Computed values

LiCd$_{2}$GaSeS$_{3}$ in Cm, No. 8 / GGA-PBEsol / formation energy: -0.81 eV per atom
Co$_{8}$Fe$_{4}$Si$_{3}$Ge in P4/mmm, No. 123 / GGA-PBEsol (remark: doubtful: the cells may differ in a second way, such as a distortion that only some of them made, so their differences needn't come from the stated change) / formation energy: -0.31 eV per atom
ZrSnGe$_{2}$Si$_{4}$O$_{16}$ in Cm, No. 8 / MS2 (remark: doubtful: it includes the strain energy of another functional's geometry) / formation energy: -2.43 eV per atom
Y2CoZn in Fm-3m / r2SCAN+rVV10 (remark: doubtful: it includes the strain energy of another functional's geometry) / formation energy: -0.16 eV per atom
Zr$_{4}$PdPt$_{3}$Ge$_{4}$ in Pm, No. 6 / MACE-MPA-0 (machine-learned potential) / formation energy: -0.98 eV per atom
AgBiSb2Te4 in I4/mmm / HSE / formation energy: -0.05 eV per atom
YSc$_{2}$In$_{2}$N$_{5}$ in R3m, No. 160 / PET-MAD-S 1.6 (machine-learned potential) / formation energy: -1.25 eV per atom
Ba$_{3}$In$_{2}$Bi$_{2}$Sb$_{2}$ in Cm, No. 8 / MACE-MPA-0 (machine-learned potential) / formation energy: -0.69 eV per atom
ZnCdGe2N4 in Pc / vdW-DF-C09 (remark: doubtful: it includes the strain energy of another functional's geometry) / formation energy: -0.39 eV per atom
TaMoSe$_{3}$Te in Cm, No. 8, atomically thin sheet, 1 layer / r2SCAN+rVV10 / formation energy: -0.65 eV per atom
TiNi2Si2 in P4/nmm / MACE-MPA-0 (machine-learned potential) / formation energy: -0.62 eV per atom
Li2PdBr6 in P-31m / rVV10 / formation energy: -1.11 eV per atom
V$_{2}$MoGe$_{2}$ in P4/mbm, No. 127 / LDA / formation energy: -0.22 eV per atom
YbGa in Pm$\bar{3}$m, No. 221 / GGA-PBEsol (remark: doubtful: two programs disagree under PBEsol) / formation energy: -0.58 eV per atom
SrAu$_{3}$Si$_{2}$ in C2/m, No. 12 / HSE (remark: doubtful: it includes the strain energy of another functional's geometry) / formation energy: -0.37 eV per atom
CuFeS2 in I-42d / N12 (remark: not the ground state; doubtful) / formation energy: -0.23 eV per atom [measured: formation enthalpy = -190.4 kJ/mol, or -0.4933 eV/atom (tetragonal, 298 K)]
Cs$_{2}$SrMgBr$_{6}$ in Fm$\bar{3}$m, No. 225 / r²SCAN / formation energy: -2.19 eV per atom
CsRb$_{3}$KNaAs$_{2}$ in P3m1, No. 156 / GGA-PBEsol / formation energy: -0.30 eV per atom
TaNb$_{2}$Si$_{4}$Ge$_{2}$ in P1, No. 1 / r²SCAN / formation energy: -0.42 eV per atom
Ba$_{4}$SnP in P4/mmm, No. 123 / GGA-PBEsol / formation energy: -0.72 eV per atom
Ta$_{2}$NbMo$_{9}$ in Immm, No. 71 / LDA (remark: doubtful: it includes the strain energy of another functional's geometry) / formation energy: -0.10 eV per atom
Sr$_{4}$PbSe$_{5}$ in I4/m, No. 87 / BEEF-vdW (remark: doubtful: it includes the strain energy of another functional's geometry) / formation energy: -1.82 eV per atom
zirconium monosulfide in P4/nmm, No. 129 / rev-vdW-DF2 (remark: doubtful: it includes the strain energy of another functional's geometry) / formation energy: -1.65 eV per atom
Y4Ga2Sn3Ge in Cm / GGA-PBEsol / formation energy: -0.69 eV per atom
Sr$_{2}$AuAl in R3m, No. 160 / PET-MAD-S 1.6 (machine-learned potential) / formation energy: -0.51 eV per atom
Y$_{3}$ScC$_{2}$Se$_{2}$ in P3m1, No. 156 / r2SCAN+D3(BJ)-ATM (remark: doubtful: it includes the strain energy of another functional's geometry) / formation energy: -1.44 eV per atom
SrZn$_{2}$P$_{2}$ in I4/mmm, No. 139 / r²SCAN / formation energy: -0.75 eV per atom
Co$_{2}$Ni$_{5}$Ir in I4/mmm, No. 139 / PET-OMat-S (machine-learned potential) / formation energy: 0.02 eV per atom
ZrIr$_{2}$Zn in Fm$\bar{3}$m, No. 225 / HSE (remark: doubtful: it includes the strain energy of another functional's geometry) / formation energy: -0.84 eV per atom
Ca$_{3}$Ag$_{2}$Al$_{7}$ in R$\bar{3}$m, No. 166 / GGA-PBEsol / formation energy: -0.33 eV per atom
Ta$_{4}$CN$_{3}$ in P$\bar{6}$m2, No. 187 / r2SCAN+SOC / formation energy: -1.09 eV per atom
VAu$_{3}$ in P4/nmm, No. 129 / HSE (remark: doubtful: it includes the strain energy of another functional's geometry) / formation energy: 0.03 eV per atom